DFT results

1. W(110) (clean surface), surface W atom (bonded to 10 W, and to O, C and W of the adsorbate; 0.2 Å above the adsorbate-free surface's top heavy atom) beside the adsorbed product of the step W(CO)6 → W(CO)5* + CO*, θ = 0.88 nm⁻²: r2SCAN+rVV10 (remark: the product may have lower forms) smallest bond length d(W–W) 2.67 Å, longest W–W bond 3.23 Å, d(W–O_ads) 2.33 Å, d(W–C_ads) 2.39 Å, bond length from surface W to adsorbate W 3.36 Å